DFT results

[r²SCAN] wurtzite GaN with Gd on 16.7% of the cation sites, (0001) film at +1% biaxial strain, one quasi-random Ga40Gd8N48 cell, single domain (remark: the same calculation in r2SCAN+rVV10 missed its lab check): piezoelectric constant d33,f of a clamped film (along its normal) = 4.90 pm/V